DFT (r2SCAN) run on Eu3Mg5Ge5 [Pnma, #62] finished: 4p-projected electron count per Ge site in the occupied bands = 3.6, normalized first moment of the occupied Ge 4p projected density of states about EF = -2.72 eV
r2SCAN+rVV10 run on C4H12N2S2Zn [C2/c, #15] finished: 2p-projected electron count per N site in the occupied bands = 4.1, mean energy of the filled nitrogen 2p states measured from the valence band edge = -5.67 eV, 1s-projected electron count per H site in the occupied bands = 0.6, mean energy of the filled hydrogen 1s states measured from the valence band edge = -5.92 eV, 3d-projected electron count per Zn site in the occupied bands = 10, mean energy of the filled zinc 3d states measured from the valence band edge = -5.40 eV
r2SCAN+rVV10 run on C5H8N4O2 [Pca2_1, #29] finished: 2p-projected electron count per N site in the occupied bands = 3.3, mean energy of the filled nitrogen 2p states measured from the valence band edge = -3.81 eV
r2SCAN+U run on GaV2O6 [P4_2nm, #102] finished: 4s-projected electron count per Ga site in the occupied bands = 0.5, mean energy of the filled gallium 4s states measured from the valence band edge = -6.79 eV, 4p-projected electron count per Ga site in the occupied bands = 0.7, mean energy of the filled gallium 4p states measured from the valence band edge = -4.99 eV, 3d-projected electron count per V site in the occupied bands = 2.8, mean energy of the filled vanadium 3d states measured from the valence band edge = -3.84 eV